DFT results

In4AlPAs4 (R3m), -3% uniaxial strain along [11-20] by r2SCAN (remark: without LO-TO splitting) => highest-frequency Γ mode without LO–TO splitting 365 cm^-1
SrHfPt2 (P4/mmm) by LDA (remark: without LO-TO splitting) => highest-frequency Γ mode without LO–TO splitting 166 cm^-1
Ta2Zr2VN5 (P-6m2) by PET-OMat-S (machine-learned potential) (remark: without LO-TO splitting) => highest-frequency Γ mode without LO–TO splitting 602 cm^-1
Cu6SnWSe4S4 (Imm2), +0.8% biaxial strain in the (010) plane by PET-OMat-S (machine-learned potential) (remark: without LO-TO splitting) => highest-frequency Γ mode without LO–TO splitting 406 cm^-1